{"formula": "dehydrated amorphous SiO2 with strained, exposed Si sites and 1.4 free OH/nm²", "case": "surface O atom (bonded to 2 Si, and to Mo of the adsorbate; 0.8 Å below the adsorbate-free surface's top heavy atom; one of 2 alike) beside reacted Mo(NMe2)4 (split into C6H18MoN3 (on O) and C2H6N (on Si)), adsorbed at a surface density of 0.69 × 10¹⁴ per cm²", "xc": "r2SCAN ΔSCF on r2SCAN+rVV10 geometries", "remark": "its lab check passed, but had no case like this; one small patch, and a learned potential made the glass; the surface is metastable, as it has a lower form; other products may be lower; less sure, as electrons probably drifted into a level that the hole pulls down", "core-level O 1s binding energy (from the vacuum level of the adsorbate-free surface, calibrated to one measured line) [eV]": 537.75, "core-level O 1s binding-energy shift (relative to the substrate's own line) [eV]": -0.42, "final-state (screening) part of the O 1s shift (relative to the substrate's own line) [eV]": -0.77}